the yttrium ruthenium oxide YRuO$_{3}$ [Pnma] (under biaxial strain of +1.6% in the (010) plane) was studied in HSE06, where its mean atomic volume equals 11.6 Å³ per atom.